compound; theory; remark; substitutional energy of Pt at the Ti site (μ_Pt and μ_Ti from the pure solids) [eV]
Pt in place of one Ti atom 5.1 Å below the Si/Ti-terminated Ti5Si3(0001) surface; r2SCAN+rVV10 on rescaled rev-vdW-DF2 geometries; "the same calculation in rev-vdW-DF2 missed its lab check on pure metals; the slab may have a lower magnetic state"; 0.44